Simulation summary

reaction Rh(EtCp)(chd)* → Rh(cyclo[C(CHCH3)CHCHCHCH])(chd)* + H* on Rh(111) precovered with 5.7 NH per nm², 1.57 nm² cell, chd: 1,3-cyclohexadiene
functional: harmonic transition-state theory on rev-vdW-DF2
remark: this method missed its lab check on clean surfaces' barriers; the barrier may be too high, as the path starts above the reactants' lowest state; any barrier to entering the layer is left out; may be too fast, as any rise to the separated fragments isn't counted
log10 of the probability of reaction per impinging gas molecule at 300 °C, provided the layer does not block it: -5.9

CH3OH* → CH2OH* + H* on Mo(321) already carrying 9.0 × 10¹⁴ CO/cm², slab cell with a surface area of 1.11 nm²
functional: harmonic transition-state theory on rev-vdW-DF2
remark: this method missed its lab check on clean surfaces' barriers; the layer has a lower arrangement that the search missed; the search may have missed a lower arrangement of the layer; any barrier to entering the layer is left out
log10 of the probability of reaction per impinging gas molecule at 300 °C, provided the layer does not block it: -4.2